Simulation summary

formula & symmetry & case & functional & remark & result \\
\hline
reactant complex of the gas-phase ligand exchange Zr(N(CH3)2)4 + SiH2Cl2 → Zr(N(CH3)2)3Cl + SiH2ClN(CH3)2 & - & spin singlet & r2SCAN-D4//ωB97X-D3(BJ) & not checked against measurements & enthalpy at 298 K relative to the separated reactants -39.6 kJ/mol \\
zirconium boride & P6/mmm, No. 191 & AlB2-type crystal, [0001] tensile test, cell otherwise free to relax & r2SCAN meta-GGA & - & transverse strain (along [2-1-10], at 30% tensile strain) -3.3 %; transverse strain (along [2-1-10], at 32.5% tensile strain) -3.5 %; transverse strain (along [2-1-10], at 35% tensile strain) -3.6 %; transverse strain (along [2-1-10], at 37.5% tensile strain) -3.8 % \\
cubic diindium trioxide & - & pair made of a substitutional molybdenum impurity at the indium site and interstitial fluorine, charge +1, spin 1/2, on the In site with 6 O at a mean 2.19 Å, about C1 symmetry, nucleus: In with 6 O at 2.11 to 2.27 Å, 3.39 Å from the atom with the most spin & HSE06 hybrid DFT & the isotropic part lacks core polarization & isotropic ¹¹⁵In hyperfine coupling a 107 MHz; axial ¹¹⁵In hyperfine coupling b (A∥ = a + 2b) 3.32 MHz \\
baddeleyite-type hafnium(IV) oxide & - & pair made of a substitutional nitrogen impurity at the oxygen site and a substitutional titanium impurity at the hafnium site, charge +2, spin 1/2, on the O site with 3 Hf at a mean 2.08 Å, about C1 symmetry, nucleus: Hf with 6 O at 2.04 to 2.23 Å and 1 N at 2.34 Å, 2.34 Å from the atom with the most spin & r2SCAN on HSE06 geometries & hardly checked against measurements for such a metal; the isotropic part lacks core polarization & isotropic ¹⁷⁷Hf hyperfine coupling a -13.1 MHz; axial ¹⁷⁷Hf hyperfine coupling b (A∥ = a + 2b) -0.58 MHz \\
clean InP(110) & - & C atom (in C6H18N3Ti; bonded to 3 H and N; one of 6 alike) of the adsorbed product of the step Ti(NMe2)4 → Ti(NMe2)3* + NMe2*, at a coverage of 0.68/nm² & PBEsol ΔSCF on r2SCAN+rVV10 geometries & its lab check passed, but had no case like this; the product may have lower forms & core-level C 1s binding energy (from the vacuum level of the adsorbate-free surface, calibrated to one measured line) 290.64 eV \\
Co & P63/mmc & step along [-12-10] on the (10-10) surface, unreconstructed, terrace ending in a close pair of planes, one layer high, from the vicinal (40-41) surface with terraces 15.8 Å wide, second lowest-energy edge termination in PBEsol, whose least coordinated atom is Co with 6 neighbours & LDA on rescaled PBEsol geometries & such dipoles came out smaller than the few measured ones & step dipole moment per period (positive if it lowers the work function) 0.206 D \\
adsorbed RuCl3 on the mixed Ru/Si-terminated (110) surface of CsCl-type RuSi with a precoverage of 14.4 Si atoms per nm² & - & slab area 0.97 × 10⁻¹⁴ cm² per cell & rev-vdW-DF2 & the surface itself rearranges; the layer rearranges into a higher form than its reference, and a lower one may exist; an adsorbed state may be short-lived & net Bader charge on the adsorbate -2.46 e; work function change on adsorption 0.89 eV; highest harmonic wavenumber of the adsorbate 296 cm-1 \\
NH2- and H-covered (10-10) face of AlN (one NH2 on each topmost aluminum, one H on each topmost nitrogen) & - & etch step *Al + *NH + HF(g) + H2O(g) → *Al-F + *NH-H + H2O(g) (HF splitting its H-F bond over Al and NH, with H2O as the proton's relay), simulation box with 0.93 nm² in-plane area & RPBE//r2SCAN+rVV10 & not checked against measurements; other bonds change too & reaction energy (from the separated reactants to the separated products) -0.20 eV \\
Rh atom dissolved interstitially in amorphous MgAl2O4 & - & q = -1, E_F = E_g/2 above the VBM, average of the lowest-energy sites of all cells & r2SCAN+rVV10 on r2SCAN geometries & not checked against measurements; a learned potential made the glass & solution energy (against bulk Rh) 4.01 eV; solution energy (against a free Rh atom) -1.78 eV \\
amorphous In-Ga-Zn-O (In:Ga:Zn = 2:3:1) & - & 102 O atoms, pristine, quenched model 4 & LAK on r2SCAN geometries & such values missed their lab check; a learned potential made the glass & mean size of the quadrupole coupling C_Q of ¹⁷O (over all) 4.07 MHz; mean size of the quadrupole coupling C_Q of ¹⁷O (over the 72 bonded to 3 metals) 4.63 MHz; mean size of the quadrupole coupling C_Q of ¹⁷O (over the 29 bonded to 4 metals) 2.65 MHz \\
polar orthorhombic (Pca21) Hf0.5Zr0.5O2 with Er on 6.25% of the cation sites and compensating vacancies on 1.56% of the O sites & - & (001) film, -2% biaxial strain, Hf15Zr15Er2O63 SQS cell, homogeneous polarization switching with polar and spacer layers interchanged & r2SCAN+rVV10 & not checked against measurements & switching barrier 52.8 meV per formula unit; energy of the reversed state relative to the start, with the dopants left in place 22.0 meV per formula unit; spontaneous polarization (half the charge switched along c) 54.8 μC/cm² \\
Cu diffusion along the Σ11 (113)[1-10] symmetric tilt grain boundary in fcc Ir & - & - & RPBE & the same calculation in r2SCAN missed its lab check & energy of the substitutional Cu above the most stable state of Cu there 0.00 eV; energy of the pair of substitutional Cu and a vacancy on Ir sites above the most stable state of Cu there 1.29 eV \\
(101)-oriented α-cristobalite SiO2 with a single-silanol surface concentration of 4.9 × 10¹⁴ cm⁻² & - & C atom (in C2H3Cl2HfO2; bonded to 2 O and C) of the adsorbed product of the step O-HfCl3* + AcOH → O-HfCl2(OAc)* + HCl (earlier: HfCl4 binds at O-H and loses Cl as HCl), at a coverage of 0.61/nm² & PBEsol ΔSCF on r2SCAN+rVV10 geometries & its lab check passed, but had no case like this; the product may have lower forms; less sure, as electrons probably drifted into a level that the hole pulls down & core-level C 1s binding energy (from the vacuum level of the adsorbate-free surface, calibrated to one measured line) 294.81 eV \\
amorphous In-Ga mixed oxide with a molar In-to-Ga ratio of 1:2 & - & O atom (bonded to 2 In and 2 Ga at 1.90 to 2.29 Å), pristine, quenched model 3 & r2SCAN with semicore states & such values missed their lab check; a learned potential made the glass; the sign means little, as η is near 1 & quadrupole coupling C_Q of ¹⁷O -2.77 MHz \\
SiH3CH3 adsorbed on Ni-terminated δ-Ni2Si(100) (axes b < a < c) precovered with 5.7 CO per nm² & - & 1.05 nm² cell & rev-vdW-DF2 & the layer rearranges into a higher form than its reference, and a lower one may exist & net Bader charge on the adsorbate 0.09 e; work function change on adsorption -0.36 eV; highest harmonic wavenumber of the adsorbate 3068 cm-1 \\
corundum (aluminum(III) oxide) & - & substitutional molybdenum impurity at the aluminum site, charge +1, spin 1, about C1 symmetry, nucleus: Al with 6 O at 1.82 to 2.01 Å, 2.87 Å from the atom with the most spin & DD-PBE0 on HSE06 geometries & the isotropic part lacks core polarization & isotropic ²⁷Al hyperfine coupling a 5.63 MHz; axial ²⁷Al hyperfine coupling b (A∥ = a + 2b) 0.81 MHz \\